Calculated properties

With r²SCAN, we obtain for a substitutionally disordered alloy of (Gd₀.₇₅Y₀.₂₅)₂BiO₂ [I4/mmm] a formation energy from the elements of -2.9 eV per atom.

With r²SCAN, we obtain for a substitutionally disordered alloy of Zr₃Si₀.₅As₀.₅ [P4₂/n] a formation energy from the elements of -0.7 eV per atom.